Computed values

DFT-PBEsol gives SrTa2V2O11 (Cm) a hole effective mass (harmonic mean over directions) of 2.738 mₑ.
DFT-PBEsol gives cesium hexafluorobromate (#166) (remark: doubtful) a hole effective mass (harmonic mean over directions) of 6.049 mₑ.
MS2 predicts that gray selenium (+3% uniaxial strain along [11-20]) (remark: doubtful) has a hole effective mass (harmonic mean over directions) of 0.434 mₑ. When unstrained Se (trigonal, P3121) is measured, the hole mass is 1.4 m_e (density-of-states).
DFT (LDA) predicts that C₁₃H₁₁Br₂N₂Sb (#8) (+2% biaxial strain in the (001) plane) (remark: doubtful) has a hole effective mass (harmonic mean over directions) of 7.246 mₑ.
mBJ predicts that Hf₂NbO₈Sc (#119) (on the lattice of AlHf2NbO8) has a hole effective mass (harmonic mean over directions) of 3.917 mₑ.
rVV10 predicts that Br₃CF₃Ge (#12) (at 1 GPa) has a hole effective mass (harmonic mean over directions) of 1.695 mₑ.
optB88-vdW gives BaCu₂O₂ (#141) a hole effective mass (harmonic mean over directions) of 0.920 mₑ.
OFR2 gives RbMgCuTe2 (I-4m2) (+2% uniaxial strain along [110]) (remark: doubtful) a hole effective mass (harmonic mean over directions) of 0.641 mₑ.
GFN1-xTB (tight binding) predicts that B6As5Sb (Cm) (-1% biaxial strain in the (001) plane) has a hole effective mass (harmonic mean over directions) of 0.203 mₑ, an energy difference ΔE with respect to the unstrained lattice of 2.766 meV/atom and a ⟨σ∥⟩ (tension positive) of -3.313 GPa.
DFT-PBEsol gives CdMg₂S₄Zn (#156) (+2.4% biaxial strain in the (0001) plane, other dimensions held) a hole effective mass (harmonic mean over directions) of 0.614 mₑ, an energy difference ΔE with respect to the unstrained lattice of 10.24 meV/atom and a ⟨σ∥⟩ (tension positive) of 3.104 GPa.
DFT-PBEsol gives Sr4Bi3SbO14 (C2/m) a hole effective mass (harmonic mean over directions) of 1.971 mₑ.
AM05 predicts that sodium aurate (#63) (+1% uniaxial strain along [010]) has a hole effective mass (harmonic mean over directions) of 2.089 mₑ, an energy difference ΔE with respect to the unstrained lattice of 0.540 meV/atom and a uniaxial stress (+ tensile, − compressive) of 0.970 GPa.
DFT-PBEsol gives gallium arsenate (#14) a hole effective mass (harmonic mean over directions) of 1.379 mₑ, a G_VRH of 116.3 GPa, an aggregate Young's modulus Y (VRH) of 293.5 GPa, a Poisson's ratio from the Hill-averaged bulk and shear moduli of 0.262 and a longitudinal sound speed in the polycrystalline material of 7.760 km s⁻¹.
DFT-r2SCAN gives CClN (#59) (at 1.5 GPa) (remark: doubtful) a hole effective mass (harmonic mean over directions) of 3.759 mₑ.
DFT-PBEsol predicts that Cd₆S₃Se₄Sn (#8) (on the lattice of Pb6SnS3Se4) has a hole effective mass (harmonic mean over directions) of 0.890 mₑ.
r2SCAN+D3(BJ)-ATM gives C₁₆H₄Cl₄N₄ (#2) (at 4 GPa) (remark: doubtful) a hole effective mass (harmonic mean over directions) of 1.912 mₑ.
AM05 predicts that BaBiFSe₂ (#129) (+0.5% uniaxial strain along [110]) (remark: doubtful) has a hole effective mass (harmonic mean over directions) of 1.786 mₑ.
rVV10 gives BrISn (#62) (+1.5% biaxial strain in the (001) plane, other dimensions held) a hole effective mass (harmonic mean over directions) of 0.586 mₑ, an energy difference ΔE with respect to the unstrained lattice of 1.851 meV/atom and a ⟨σ∥⟩ (tension positive) of 0.541 GPa.
LAK predicts that La₂N₄NbO₂Ta (#6) (on the lattice of Y2TaNbN4O2) has a hole effective mass (harmonic mean over directions) of 1.300 mₑ.
optB86b-vdW predicts that C₂₂H₁₄N₂ (#14) (remark: doubtful) has a hole effective mass (harmonic mean over directions) of 2.729 mₑ.
r2SCAN+rVV10+SOC gives Cl₃F₃GeSi (#12) (at 3 GPa) a hole effective mass (harmonic mean over directions) of 1.284 mₑ.
GLLB-SC predicts that BeGa2Te4 (I-4) (+2% biaxial strain in the (001) plane) (remark: doubtful: the result may have an error that comes from the set-up or the analysis) has a hole effective mass (harmonic mean over directions) of 0.331 mₑ.
DFT-r2SCAN gives GaInO₃ (#169) (-2% uniaxial strain along [0001]) (remark: doubtful) a hole effective mass (harmonic mean over directions) of 5.231 mₑ.
mBJ predicts that tetragonal strontium nickel tungstate (+1% uniaxial strain along [001]) (remark: doubtful) has a hole effective mass (harmonic mean over directions) of 0.815 mₑ.